| compound | space group | method | remark | imaginary part of the refractive index at 589 nm |
|---|---|---|---|---|
| IrCoSi | P4/nmm, tetragonal | r2SCAN | doubtful: two programs disagree under PBEsol | 2.689 |